Simulation summary

DFT-r2SCAN predicts that an O atom (bonded to 2 In and 1 Ga; 3.50 Å from the defect) at an O vacancy (charge 0; the missing O was bonded to 3 In; nearest metals In at 1.9 Å, In at 2.0 Å, In at 3.0 Å, Zn at 3.3 Å and In at 3.6 Å) in low-density a-InGaZnO4 (ρ = 4.75 g/cm³) (remark: not checked against measurements; a learned potential made the glass; with the core hole its sign may differ) has a ΔE_B(O 1s, initial state) with respect to the pristine-film O average of -0.16 eV and an initial-state contribution to the O 1s binding energy shift, referenced to the same atom with no defect present of -0.23 eV.